Calculations on one impact of a neutral 14.3 eV Xe atom on bare Pt(111) slab (45° off-normal incidence, aimed along a line 0.92 Å from one top-layer Pt atom and 1.05 Å from another, substrate temperature 0 K, at the instant of maximum force on the projectile) with DFT-r2SCAN (remark: not checked against measurements; one trajectory, not a mean) yield a potential energy (relative to the slab at rest and the projectile far away) of 6.79 eV.